At the r2SCAN level, Mn substituting for Ni at the Σ3 (111)[1-10] symmetric tilt grain boundary in CsCl-type NiAl (substituting for Ni 1.2 Å from the boundary plane, one solute atom per 0.57 nm²) (remark: not checked against measurements) shows a segregation energy from a substitutional site in bulk NiAl (negative if bound) of 0.02 eV.